First-principles data

According to HSE06+D3, C14H18Ag2Cl4N2 (space group C2/m) has a shortest distance from N to its first shell of neighbours of 1.345 Å and a longest distance from N to its first shell of neighbours of 1.347 Å. According to r2SCAN, Y₆N₅F (space group C2/m) has a shortest distance from N to its first shell of neighbours of 2.321 Å and a longest distance from N to its first shell of neighbours of 2.479 Å. At the r2SCAN+D3(BJ) level, C₁₀Br₈N₂ (space group P2₁/c) shows a shortest distance from N to its first shell of neighbours of 1.174 Å and a longest distance from N to its first shell of neighbours of 1.174 Å. At the r2SCAN level, SrCaN₄ (space group C2) shows a shortest distance from N to its first shell of neighbours of 1.235 Å and a longest distance from N to its first shell of neighbours of 1.235 Å. According to r2SCAN, Ga₂Al₂N₃P (space group Cm) has a shortest distance from N to its first shell of neighbours of 1.919 Å and a longest distance from N to its first shell of neighbours of 2.140 Å. According to HSE06, Y₂GaAlN₄ (space group C2/m) has a shortest distance from N to its first shell of neighbours of 2.146 Å and a longest distance from N to its first shell of neighbours of 2.355 Å. According to HSE06, Al₅BNP₃As₂ (space group Pm) has a shortest distance from N to its first shell of neighbours of 1.560 Å and a longest distance from N to its first shell of neighbours of 1.560 Å. According to HSE06+D3, C₆H₈N₈O₈ (space group C2/m) has a shortest distance from N to its first shell of neighbours of 1.016 Å and a longest distance from N to its first shell of neighbours of 1.409 Å. At the r2SCAN level, BaSrNH (space group Cm) shows a shortest distance from N to its first shell of neighbours of 2.565 Å and a longest distance from N to its first shell of neighbours of 2.764 Å. According to r2SCAN, Ga₄NP₂As (space group Cm) has a shortest distance from N to its first shell of neighbours of 1.976 Å and a longest distance from N to its first shell of neighbours of 2.137 Å. According to r2SCAN+D3(BJ), C₂CuN₂Se₂ (space group C2/m) has a shortest distance from N to its first shell of neighbours of 1.161 Å and a longest distance from N to its first shell of neighbours of 1.161 Å. At the r2SCAN level, YSc₂Hf₃N₆ (space group C2/m) shows a shortest distance from N to its first shell of neighbours of 2.199 Å and a longest distance from N to its first shell of neighbours of 2.365 Å. According to HSE06+D3, C₅H₄N₂O₂ (space group P2₁/m) has a shortest distance from N to its first shell of neighbours of 1.323 Å and a longest distance from N to its first shell of neighbours of 1.332 Å. At the HSE06+D3 level, CH₈AsN₃O₄ (space group P2₁/c) shows a shortest distance from N to its first shell of neighbours of 1.008 Å and a longest distance from N to its first shell of neighbours of 1.015 Å. According to r2SCAN+D3(BJ), C₆H₄ClNO (space group P2₁) has a shortest distance from N to its first shell of neighbours of 1.220 Å and a longest distance from N to its first shell of neighbours of 1.220 Å. At the r2SCAN level, Ga₄NAs₃ (space group Cm) shows a shortest distance from N to its first shell of neighbours of 1.969 Å and a longest distance from N to its first shell of neighbours of 2.180 Å.